* KNaNb2O6 (Pm): DFT (LDA) calculated largest energy gap near the Fermi level 1.952 eV, calculated energy gap between occupied and unoccupied states 1.952 eV